Simulation summary

[DFT (r2SCAN)] orthorhombic TcRb2O4 (space group Pnma): effective DOS N_v (T = 300 K) = 1.6e+20 cm⁻³, E(VB) − E(VB−1) in the spin channel of the valence-band maximum = 0.00 eV
[DFT (r2SCAN)] monoclinic Sb2P5O16 (space group Pc): NN P–O separation = 1.46 Å, NN Sb–O separation = 2.06 Å
[DFT (r2SCAN)] monoclinic SnGaCa2N (space group P2_1/m): CIELAB lightness L* = 68, a* = 0.00, b* coordinate in CIELAB colour space = -3, chroma C* = 3
[DFT (r2SCAN)] cubic ScPtSr2O6 (space group Fm-3m): average Bader charge of Sr = 1.64 e, average Bader charge of Pt = 1.86 e, average Bader charge of Sc = 2.07 e, average Bader charge of O = -1.20 e
[DFT (r2SCAN)] ZnTiSb(PO4)3 (space group R3c): theoretical band gap = 1.5 eV
[DFT (r2SCAN)] tetragonal Au3RuY4 (space group P4/mmm): ρ × λ (worst axis) = 14.6 ×10⁻¹⁶ Ω m²
[r²SCAN+rVV10] orthorhombic Sr2BaAs4 (space group Fdd2): avg. Bader vol. (Ba) = 27.7 Å3, avg. Bader vol. (Sr) = 20.5 Å3, avg. Bader vol. (As) = 35.0 Å3
[DFT (r2SCAN)] orthorhombic SnAlY (space group Cmcm): volume per atom = 24 Å^3/atom